Relaxed structures from a DFT study of an O vacancy near the interface of Al2O3 on In0.5Ga0.5As(110)

They can include metastable forms and reference structures, such as a clean host or a free molecule. Learned potentials proposed many of the starting structures, and made any amorphous part.

A reaction's end (Al60As54Ga30H5In24O89, charge +1), relaxed in r2SCAN:
262
Lattice="11.849 0 0 0 12.4576 0 0.4713 -0.3127 30.4117" pbc="T T T"
As 1.675 4.154 0.113
As 1.639 8.26 0.162
As 7.347 8.275 0.186
As 1.65 0.015 0.29
As 7.805 4.151 0.418
Ga 3.111 6.225 0.465
Ga 9.055 1.908 0.656
Ga 8.88 6.464 0.667
Ga 8.928 10.03 0.743
Ga 2.795 2.132 0.836
Ga 2.749 10.326 0.784
As 7.718 12.287 0.799
H 8.536 12.303 2.075
In 0.24 4.154 2.327
In 0.288 8.244 2.417
In 6.126 4.193 2.497
As 10.45 6.222 2.544
In 6.061 8.24 2.475
In 0.183 12.386 2.478
As 4.471 2.144 2.615
As 10.5 2.057 2.614
As 4.443 6.191 2.568
As 4.411 10.288 2.591
As 10.463 10.267 2.637
In 5.855 12.423 2.705
As 1.749 -0.028 4.61
Ga 9.028 2.051 4.64
As 1.712 4.148 4.555
As 7.69 4.138 4.609
Ga 3.142 6.185 4.647
Ga 9.062 6.216 4.627
As 1.759 8.249 4.602
As 7.661 8.273 4.579
As 7.632 -0.025 4.668
Ga 3.082 2.086 4.683
Ga 3.087 10.338 4.677
Ga 9.022 10.345 4.661
In 0.156 -0.015 6.69
As 4.476 2.065 6.741
As 10.399 2.051 6.707
In 0.145 4.132 6.656
In 6.096 4.131 6.702
As 4.491 6.197 6.715
As 10.401 6.207 6.713
In 0.142 8.282 6.661
In 6.091 8.272 6.683
As 4.496 10.355 6.706
As 10.401 10.367 6.716
In 6.079 -0.011 6.777
As 1.745 8.295 8.745
Ga 3.117 10.366 8.748
As 1.753 -0.012 8.779
As 7.69 -0.006 8.842
Ga 3.108 2.073 8.808
Ga 9.057 2.065 8.792
As 1.74 4.142 8.758
As 7.691 4.133 8.795
Ga 3.108 6.216 8.757
Ga 9.055 6.212 8.798
As 7.699 8.289 8.768
Ga 9.052 10.375 8.791
As 4.503 6.213 10.803
In 0.169 8.308 10.837
In 6.102 8.282 10.839
As 4.524 10.37 10.779
In 0.169 -0.008 10.869
In 6.086 0.009 10.919
As 4.483 2.07 10.892
As 10.419 2.075 10.872
In 0.183 4.136 10.865
In 6.097 4.139 10.876
As 10.432 6.214 10.883
As 10.402 10.377 10.871
Ga 3.216 10.381 12.843
As 1.801 -0.04 12.945
Ga 9.035 2.091 12.93
As 1.822 4.138 12.935
Ga 3.161 6.223 12.853
As 1.819 8.311 12.883
As 7.675 8.277 12.945
Ga 8.972 10.403 12.897
As 7.656 0.048 13.024
Ga 3.165 2.047 12.992
As 7.665 4.174 12.996
Ga 9.065 6.231 12.954
As 4.711 10.481 14.818
In 11.884 -0.072 14.878
As 10.502 2.104 14.934
In 12.008 8.409 14.899
In 0.231 4.157 14.996
As 4.416 6.242 14.979
As 10.496 6.243 15.019
In 6.082 8.274 15.031
As 10.293 10.335 14.961
As 4.539 2.033 15.121
In 6.032 4.155 15.076
In 6.379 0.05 15.353
Ga 2.657 6.455 16.695
Ga 3.236 10.498 16.705
As 1.693 -0.012 16.934
Ga 2.876 2.145 16.933
As 7.924 3.908 16.96
Ga 9.056 6.069 17.013
As 1.604 8.641 17.035
Ga 9.573 1.918 17.21
As 7.62 8.106 17.186
Ga 9.117 10.245 17.157
As 1.495 4.295 17.304
As 7.94 0.037 17.521
H 4.185 10.71 17.978
H 7.191 4.011 18.28
O 3.568 6.604 18.352
O 10.821 2.772 18.469
H 0.777 9.804 18.527
O 3.559 1.531 18.879
O 9.974 5.521 18.893
Al 10.777 11.174 19.029
O 10.646 0.369 19.078
Al 11.329 4.398 19.131
Al 2.321 0.311 19.204
O 5.017 4.079 19.183
O 0.588 10.473 19.312
Al 3.792 5.261 19.433
Al 3.801 7.806 19.608
Al 6.943 8.39 19.617
O 5.067 9.011 19.55
Al 9.626 9.009 19.743
O 7.959 9.818 19.695
O 8.648 7.591 19.911
Al 11.202 1.742 19.966
O 6.199 11.564 20.037
Al 4.068 2.716 20.056
O 2.773 4.056 20.244
O 3.048 11.282 20.182
O 1.172 1.23 20.283
Al 8.977 5.974 20.283
Al 4.77 10.62 20.259
O 0.677 5.625 20.418
O 2.226 8.294 20.369
O 5.947 2.298 20.477
Al 6.252 4.005 20.459
Al 1.825 10.03 20.501
O 7.33 5.367 20.603
O 4.475 6.484 20.564
O 11.166 8.404 20.682
O 10.02 10.646 20.692
Al 8.005 11.164 20.746
Al 6.285 0.659 20.772
O 10.957 3.536 20.754
Al 0.713 7.31 20.92
O 8.019 0.478 21.103
O 6.596 7.939 21.392
Al 1.639 4.546 21.513
O 10.667 1.138 21.692
O 3.534 2.13 21.702
Al 5.889 6.3 21.653
Al 1.859 1.71 21.837
O 5.391 4.479 21.945
O 9.812 5.863 21.885
Al 11.084 9.879 21.96
O 4.881 10.187 22.046
O 5.193 0.386 22.072
O 1.1 9.99 22.092
Al 9.001 1.354 22.223
Al 10.205 4.132 22.256
O 7.691 10.457 22.377
O 1.117 3.128 22.531
Al 6.358 9.256 22.534
O 8.728 3.086 22.599
O 2.572 5.4 22.733
O 0.518 7.044 22.721
O 1.389 0.431 22.991
Al 4.799 1.947 23.031
Al 10.576 7.097 23.015
Al 11.437 0.364 23.079
O 5.155 6.562 23.221
O 10.35 8.825 23.18
Al 4.698 11.583 23.23
O 10.949 11.187 23.259
Al 4.27 5.002 23.374
O 8.902 0.396 23.71
O 11.119 4.335 23.739
Al 1.902 9.653 23.683
O 2.825 8.162 23.796
O 6.419 1.923 23.9
Al 1.909 6.589 23.931
Al 7.905 11.351 23.946
Al 7.574 3.252 24.11
O 4.242 3.39 24.081
O 3.159 10.86 24.128
O 4.052 0.697 24.168
O 6.041 8.747 24.17
O 6.204 11.646 24.172
Al 0.437 2.946 24.337
O 11.153 1.501 24.388
Al 4.454 7.641 24.416
Al 2.312 0.529 24.523
O 6.927 4.726 24.627
O 10.077 6.66 24.632
Al 10.652 9.998 24.588
O 3.519 6.016 24.922
O 0.638 9.664 24.879
O 8.802 10.224 24.946
O 2.033 2.203 24.979
Al 9.463 1.225 25.241
Al 5.948 0.6 25.298
O 8.796 2.873 25.348
Al 11.192 5.292 25.288
O 0.851 6.372 25.403
Al 3.659 2.768 25.618
O 12.053 3.8 25.892
Al 6.499 8.497 25.885
O 7.684 0.41 25.957
O 7.474 7 26.048
Al 3.29 10.988 25.977
O 2.016 -0.245 26.062
O 4.766 8.157 26.134
Al 9.226 7.004 26.163
Al 6.818 5.287 26.257
O 4.901 11.452 26.295
O 4.992 1.78 26.351
O 10.723 10.301 26.352
Al 3.727 5.589 26.653
O 2.946 3.965 26.764
O 10.145 5.617 26.776
O 2.472 9.672 26.81
Al 0.605 9.931 26.758
Al 8.935 10.074 26.783
O 10.042 1.369 26.892
O 7.087 9.798 26.919
O 5.33 5.395 27.029
Al 8.949 3.028 27.152
Al 1.132 6.8 27.152
Al 1.281 3.646 27.305
O 9.406 8.349 27.284
O 2.852 6.937 27.447
O 7.695 4.292 27.467
Al 3.684 8.543 27.537
O 12.1 8.263 27.575
Al 7.894 0.316 27.73
Al 5.718 10.72 27.695
O 0.911 1.939 27.837
Al 1.728 0.282 27.862
O 0.691 5.258 27.964
O 0.455 11.423 27.963
O 9.038 11.434 27.984
Al 4.94 1.201 28.102
O 3.376 0.533 28.229
Al 11.05 1.82 28.245
O 6.251 -0.14 28.299
O 7.991 1.974 28.261
O 10.369 3.473 28.312
Al 10.806 5.183 28.366
O 4.683 9.582 28.482
Al 10.622 8.236 28.624
Al 10.685 11.455 28.798
Al 6.918 3.315 28.853
O 5.395 2.565 29.047
O 10.477 6.591 29.356
O 10.669 0.68 29.511
O 10.556 9.79 29.498
H 4.661 5.923 29.735

A reaction's end (Al60As54Ga30H5In24O89, charge +1), relaxed in r2SCAN:
262
Lattice="11.849 0 0 0 12.4576 0 0.4713 -0.3127 30.4117" pbc="T T T"
As 1.624 4.125 0.147
As 1.599 8.233 0.185
As 7.343 8.274 0.163
As 1.611 12.432 0.313
As 7.808 4.169 0.435
Ga 3.06 6.19 0.486
Ga 9.056 1.925 0.64
Ga 8.886 6.476 0.659
Ga 8.914 10.049 0.716
Ga 2.712 10.294 0.817
As 7.71 12.3 0.795
Ga 2.726 2.091 0.867
H 8.513 12.314 2.08
In 0.189 4.127 2.351
In 0.245 8.223 2.432
In 6.033 8.206 2.445
In 6.086 4.165 2.477
In 0.133 12.352 2.486
As 10.457 2.028 2.634
As 4.429 2.114 2.62
As 4.404 6.162 2.578
As 10.413 6.203 2.564
As 4.379 10.248 2.615
As 10.411 10.239 2.645
In 5.813 12.393 2.678
Ga 8.96 2.001 4.637
As 1.661 4.104 4.571
As 7.624 4.09 4.608
Ga 8.996 6.17 4.625
As 1.709 8.207 4.616
As 7.593 8.223 4.579
As 1.698 12.382 4.614
Ga 3.028 2.039 4.683
Ga 3.089 6.141 4.651
Ga 3.037 10.292 4.696
Ga 8.95 10.296 4.652
As 7.562 12.383 4.665
As 10.324 1.985 6.708
In 6.016 4.069 6.689
In 11.917 4.068 6.651
As 4.41 6.133 6.732
As 10.326 6.144 6.714
In 6.009 8.207 6.675
In 11.915 8.221 6.651
As 4.416 10.29 6.747
As 10.321 10.303 6.708
In 11.926 12.374 6.666
As 4.396 2.003 6.754
In 5.995 12.383 6.766
As 7.594 -0.087 8.84
Ga 3.001 1.995 8.806
Ga 8.962 1.982 8.777
As 1.633 4.062 8.773
As 7.603 4.053 8.785
Ga 3.007 6.136 8.763
Ga 8.964 6.132 8.784
As 1.641 8.212 8.753
As 7.608 8.207 8.766
Ga 3.017 10.28 8.786
Ga 8.955 10.294 8.768
As 1.656 12.362 8.765
In 11.896 -0.11 10.825
In 5.978 4.037 10.837
As 4.403 6.122 10.803
In 6 8.188 10.829
In 11.894 8.21 10.83
As 4.418 10.266 10.836
In 5.966 -0.087 10.899
As 4.372 1.976 10.887
As 10.291 1.972 10.875
In 11.907 4.041 10.873
As 10.297 6.114 10.89
As 10.275 10.28 10.857
Ga 8.875 1.969 12.914
As 1.728 4.052 12.927
Ga 3.067 6.137 12.854
Ga 8.864 6.081 12.922
As 1.7 8.203 12.872
Ga 3.122 10.248 12.922
Ga 8.821 10.299 12.866
As 1.743 12.312 12.858
As 7.475 -0.08 13.046
Ga 3.051 1.954 12.983
As 7.465 4.024 13.003
As 7.522 8.169 12.966
In 11.828 12.282 14.733
As 10.447 2.006 14.833
In 11.795 8.209 14.796
As 10.222 10.257 14.85
As 10.303 6.073 14.929
In 11.99 4.081 14.979
As 4.252 6.147 15.022
In 5.801 4.022 15.085
In 5.993 8.146 15.113
As 4.447 10.267 15.062
As 4.309 1.875 15.2
In 6.156 -0.099 15.373
Ga 2.461 6.356 16.744
Ga 2.734 9.908 16.791
As 7.775 3.934 16.898
Ga 9.32 1.983 16.971
Ga 8.989 6.066 17.006
As 1.485 12.146 16.964
Ga 2.675 1.991 17.078
As 0.984 8.237 17.123
Ga 9.164 10.293 17.093
As 7.658 8.127 17.201
As 1.329 4.146 17.343
As 7.873 0.006 17.452
H 3.499 9.543 18.199
H 7.186 3.824 18.283
O 3.515 6.663 18.292
O 10.537 2.591 18.466
Al 11.471 11.216 18.481
H 9.745 0.304 18.775
O 9.89 5.489 18.809
O 3.401 1.472 18.872
Al 11.119 4.232 18.95
O 5.016 4.128 19.114
O 10.633 0.194 19.17
Al 2.194 0.12 19.337
Al 3.84 5.371 19.428
Al 3.907 7.993 19.423
Al 7.136 8.532 19.637
O 5.295 9.112 19.577
O 8.13 9.982 19.6
O 0.895 11.142 19.71
Al 9.844 9.247 19.799
O 8.887 7.765 19.902
Al 11.178 1.742 20.007
Al 4.063 2.73 19.966
O 6.328 11.617 20.071
O 1.126 1.339 20.25
O 2.835 4.125 20.213
O 3.296 11.312 20.239
Al 9.039 6.108 20.254
O 5.975 2.344 20.398
Al 6.278 4.077 20.381
O 4.608 6.636 20.419
O 2.381 8.416 20.354
Al 4.954 10.651 20.402
O 7.384 5.458 20.502
O 0.831 5.798 20.482
Al 1.977 10.127 20.589
O 10.961 3.583 20.663
O 11.405 8.623 20.663
Al 6.386 0.717 20.77
Al 8.221 11.207 20.827
Al 0.885 7.459 20.941
O 10.008 10.68 20.928
O 8.125 0.569 21.092
O 6.786 8.011 21.4
Al 1.727 4.673 21.489
O 3.584 2.148 21.635
Al 5.958 6.409 21.568
O 10.697 1.207 21.703
Al 1.886 1.817 21.782
O 9.9 5.96 21.847
O 5.462 4.584 21.878
Al 11.231 9.994 22.007
O 5.312 0.443 22.09
Al 10.286 4.227 22.207
O 1.257 10.025 22.19
O 5.008 10.214 22.153
Al 9.042 1.445 22.264
O 7.75 10.529 22.433
O 1.166 3.237 22.483
O 8.8 3.188 22.602
Al 6.49 9.277 22.59
O 2.679 5.469 22.744
O 0.63 7.156 22.758
O 1.452 0.535 22.95
Al 4.856 2.003 22.985
Al 10.688 7.18 23.02
Al 11.509 0.442 23.081
O 5.216 6.672 23.139
O 10.479 8.904 23.212
Al 4.384 5.082 23.349
Al 4.799 11.651 23.276
O 11.098 11.272 23.356
O 8.972 0.463 23.729
O 11.188 4.423 23.704
Al 2.003 9.695 23.759
O 6.502 2.016 23.879
Al 2.011 6.656 23.935
O 2.939 8.221 23.871
O 4.316 3.449 24.022
Al 7.985 11.412 23.988
O 4.122 0.779 24.147
Al 7.644 3.358 24.11
O 6.178 8.766 24.221
O 3.229 10.95 24.164
O 6.289 11.737 24.235
Al 0.51 3.031 24.295
O 11.212 1.603 24.362
Al 4.575 7.687 24.429
Al 2.384 0.581 24.486
O 10.154 6.722 24.629
Al 10.754 10.055 24.631
O 6.927 4.794 24.65
O 2.098 2.268 24.937
O 3.676 6.057 24.927
O 0.734 9.701 24.951
O 8.894 10.296 24.984
Al 9.545 1.319 25.242
Al 6.073 0.745 25.275
O 8.863 2.966 25.349
Al 11.273 5.361 25.269
O 0.953 6.417 25.407
Al 3.725 2.826 25.563
O 12.122 3.864 25.86
Al 6.591 8.54 25.941
O 7.768 0.522 25.974
Al 3.346 11.062 26.01
O 2.085 -0.152 26.057
O 7.559 7.039 26.084
Al 9.311 7.054 26.17
O 4.86 8.203 26.16
O 5.047 1.838 26.334
Al 6.879 5.346 26.293
O 4.952 11.475 26.346
O 10.802 10.336 26.405
O 3.023 4.017 26.731
Al 3.824 5.639 26.664
O 10.243 5.675 26.775
Al 0.684 9.968 26.8
Al 9.014 10.124 26.814
O 10.132 1.464 26.887
O 2.55 9.742 26.861
O 7.17 9.851 26.963
O 5.413 5.452 27.11
Al 9.027 3.089 27.162
Al 1.219 6.845 27.156
Al 1.354 3.698 27.26
O 9.479 8.39 27.304
O 2.936 6.991 27.449
O 7.774 4.347 27.477
Al 3.773 8.596 27.546
O 12.179 8.297 27.604
Al 7.949 0.377 27.744
Al 5.781 10.761 27.729
Al 1.785 0.356 27.832
O 0.974 2.007 27.828
O 0.779 5.297 27.962
O 0.525 11.492 27.975
O 9.106 11.507 27.991
Al 4.986 1.246 28.089
O 6.311 -0.083 28.312
O 3.419 0.59 28.271
Al 11.118 1.89 28.265
O 8.071 2.032 28.275
O 10.434 3.538 28.338
Al 10.894 5.237 28.369
O 4.769 9.604 28.529
Al 10.695 8.274 28.641
Al 6.971 3.365 28.84
Al 10.751 11.509 28.802
O 5.449 2.619 29.013
O 10.531 6.626 29.374
O 10.713 0.74 29.52
O 10.595 9.838 29.505
H 4.606 5.888 29.755

A reaction's end (Al60As54Ga30H5In24O89, charge +1), relaxed in r2SCAN:
262
Lattice="11.849 0 0 0 12.4576 0 0.4713 -0.3127 30.4117" pbc="T T T"
As 1.592 4.095 0.179
As 1.575 8.204 0.213
As 7.341 8.267 0.182
As 1.576 12.396 0.331
As 7.794 4.159 0.439
Ga 3.037 6.156 0.514
Ga 9.051 1.922 0.649
Ga 8.88 6.466 0.672
Ga 8.913 10.049 0.727
As 7.701 12.294 0.802
Ga 2.683 2.055 0.906
Ga 2.67 10.267 0.874
H 8.497 12.309 2.091
In 0.168 4.099 2.391
In 6.068 4.133 2.495
In 0.227 8.193 2.466
In 6.019 8.178 2.467
In 0.113 12.327 2.521
As 4.404 2.081 2.643
As 4.386 6.132 2.605
As 10.391 6.176 2.591
As 10.432 2.002 2.665
As 4.357 10.216 2.653
As 10.392 10.212 2.674
In 5.797 12.361 2.696
As 7.597 4.05 4.639
As 1.639 4.067 4.611
As 7.565 8.185 4.615
Ga 3.008 2.001 4.717
Ga 8.936 1.963 4.679
Ga 3.072 6.104 4.687
Ga 8.969 6.133 4.655
As 1.687 8.169 4.657
Ga 3.016 10.256 4.74
Ga 8.929 10.256 4.684
As 1.672 12.345 4.655
As 7.539 12.343 4.692
In 5.995 4.02 6.734
In 11.89 4.019 6.694
As 10.297 6.096 6.748
In 5.985 8.161 6.721
In 11.891 8.171 6.697
As 10.294 10.253 6.748
In 11.899 12.328 6.715
As 10.292 1.938 6.764
As 4.372 1.955 6.789
As 4.386 6.084 6.776
As 4.39 10.245 6.794
In 5.975 12.335 6.8
Ga 2.971 1.937 8.841
As 1.6 4.003 8.82
As 7.572 3.996 8.844
Ga 2.981 6.074 8.811
Ga 8.936 6.076 8.824
As 1.617 8.154 8.805
As 7.576 8.151 8.821
Ga 2.988 10.227 8.835
Ga 8.931 10.236 8.816
As 1.62 12.306 8.822
Ga 8.935 1.925 8.852
As 7.567 12.31 8.882
As 4.338 1.907 10.919
In 5.95 3.962 10.91
In 11.874 3.965 10.926
As 4.369 6.048 10.861
As 10.274 6.05 10.925
In 5.966 8.118 10.892
In 11.871 8.143 10.886
As 4.378 10.194 10.893
As 10.253 10.216 10.909
In 5.932 12.301 10.939
In 11.873 12.291 10.902
As 10.25 1.902 10.973
Ga 3.022 6.037 12.909
Ga 8.83 5.997 12.943
Ga 8.781 10.235 12.908
As 1.704 12.241 12.945
Ga 3.041 1.879 13.03
Ga 8.847 1.879 13.048
As 1.678 3.957 12.99
As 1.66 8.114 12.955
As 7.494 8.095 13.032
Ga 3.071 10.178 12.976
As 7.445 3.956 13.075
As 7.429 12.293 13.09
In 11.647 8.099 14.78
As 10.173 10.195 14.903
In 11.822 12.206 14.868
As 10.374 1.868 15.026
As 10.238 5.935 14.965
In 11.936 3.931 15.054
As 4.204 6.075 15.079
As 4.369 10.173 15.123
As 4.409 1.861 15.17
In 5.873 4.003 15.233
In 5.932 8.07 15.165
In 6.128 12.252 15.427
Ga 2.374 6.231 16.768
Ga 2.603 10.015 16.849
Ga 2.821 1.9 17.033
As 7.847 3.65 17.019
Ga 8.924 5.833 17.04
As 1.548 12.249 16.989
As 0.854 8.164 17.13
Ga 9.125 10.182 17.137
As 7.634 7.968 17.267
Ga 9.605 1.552 17.368
As 1.378 4.065 17.354
As 7.819 -0.178 17.504
H 3.298 9.471 18.221
O 3.405 6.661 18.294
H 7.263 3.738 18.429
O 10.653 2.768 18.476
O 9.944 5.52 18.795
O 10.51 0.463 18.941
O 3.409 1.469 18.893
Al 10.875 8.572 18.916
Al 11.238 4.346 19.024
O 5.028 4.125 19.062
Al 10.913 11.285 19.197
Al 2.084 0.15 19.328
Al 3.875 5.377 19.386
Al 3.827 8.007 19.372
Al 6.766 8.572 19.509
O 5.121 9.222 19.509
O 9.486 7.869 19.743
O 0.76 11.223 19.743
O 8.006 9.789 19.754
H 8.758 9.099 19.876
Al 11.159 1.801 19.96
Al 4.075 2.743 19.955
O 6.312 11.587 20.06
O 2.864 4.165 20.209
Al 9.099 6.244 20.2
O 3.18 11.312 20.216
O 1.107 1.408 20.256
Al 6.347 4.093 20.277
O 4.709 6.681 20.283
O 5.975 2.357 20.399
O 7.442 5.534 20.431
O 2.471 8.419 20.445
Al 4.851 10.737 20.418
O 0.828 5.821 20.47
O 11.778 8.759 20.502
Al 1.843 10.105 20.536
Al 6.368 0.712 20.735
O 10.99 3.658 20.71
O 10.071 10.899 20.751
Al 8.228 11.212 20.767
Al 1.04 7.447 21.027
O 8.09 0.567 21.086
O 6.821 8.017 21.27
Al 1.734 4.675 21.475
Al 6.005 6.408 21.486
O 3.578 2.182 21.629
O 10.678 1.238 21.662
Al 1.882 1.844 21.776
O 5.517 4.619 21.791
O 9.872 6.024 21.843
Al 11.201 10.046 21.875
O 5.252 0.416 22.028
O 5.027 10.202 22.125
Al 9.023 1.467 22.226
Al 10.242 4.278 22.204
O 1.238 10.078 22.186
O 7.815 10.536 22.386
O 1.185 3.271 22.498
Al 6.545 9.289 22.504
O 8.774 3.212 22.581
O 2.701 5.517 22.69
O 0.64 7.165 22.775
O 1.436 0.562 22.939
Al 4.852 1.995 22.95
Al 11.487 0.467 23.04
O 5.228 6.703 23.04
Al 10.689 7.2 23.004
O 10.464 8.927 23.044
Al 4.423 5.101 23.278
O 11.053 11.29 23.272
Al 4.795 11.637 23.25
O 8.974 0.489 23.702
O 11.163 4.471 23.694
Al 2.007 9.712 23.718
O 6.488 2.002 23.838
O 2.952 8.237 23.823
Al 2.051 6.666 23.938
Al 8.003 11.427 23.943
O 4.326 3.472 23.967
O 4.119 0.783 24.123
Al 7.612 3.358 24.088
O 6.241 8.755 24.134
O 3.25 10.944 24.138
O 6.301 11.736 24.175
O 11.207 1.629 24.334
Al 0.499 3.059 24.272
Al 4.607 7.719 24.343
Al 2.375 0.622 24.461
Al 10.754 10.058 24.54
O 6.896 4.8 24.629
O 10.197 6.813 24.636
O 2.103 2.303 24.922
O 3.715 6.081 24.872
O 0.721 9.69 24.892
O 8.899 10.277 24.921
Al 9.54 1.342 25.215
Al 6.041 0.709 25.265
O 8.838 2.98 25.327
Al 11.29 5.403 25.257
O 0.988 6.43 25.402
Al 3.74 2.863 25.52
O 12.123 3.892 25.836
O 7.761 0.515 25.945
Al 6.621 8.567 25.867
O 2.079 -0.137 26.016
O 7.582 7.061 26.049
Al 3.361 11.096 25.971
O 4.879 8.256 26.067
Al 9.33 7.096 26.172
O 5.04 1.861 26.303
Al 6.887 5.372 26.27
O 10.807 10.363 26.322
O 4.973 11.546 26.288
Al 3.841 5.672 26.618
O 3.035 4.055 26.691
Al 0.677 9.988 26.744
O 10.255 5.704 26.757
O 2.554 9.77 26.802
Al 9.035 10.153 26.764
O 10.13 1.492 26.861
O 7.183 9.884 26.894
Al 9.023 3.11 27.139
O 5.425 5.52 27.09
Al 1.365 3.719 27.224
Al 1.234 6.87 27.153
O 9.491 8.431 27.304
O 2.957 7.027 27.404
O 7.772 4.369 27.46
Al 3.793 8.626 27.461
O 12.186 8.325 27.583
Al 7.958 0.393 27.716
Al 5.802 10.792 27.668
Al 1.779 0.372 27.787
O 0.974 2.028 27.797
O 0.794 5.314 27.947
O 0.516 11.51 27.94
O 9.124 11.522 27.96
Al 4.975 1.264 28.061
O 3.412 0.585 28.242
Al 11.116 1.913 28.246
O 8.072 2.048 28.248
O 6.316 -0.063 28.28
O 10.432 3.563 28.315
Al 10.904 5.258 28.355
O 4.784 9.631 28.441
Al 10.708 8.299 28.641
Al 6.972 3.375 28.823
Al 10.757 11.529 28.803
O 5.445 2.639 28.977
O 10.536 6.645 29.36
O 10.71 0.763 29.504
O 10.602 9.859 29.509
H 4.575 5.848 29.776
